First-principles data

We ran GGA-PBEsol on the (010) facet of NbWMo (Fmm2) (6.8 Å thick) and found that its work function is 4.77 eV.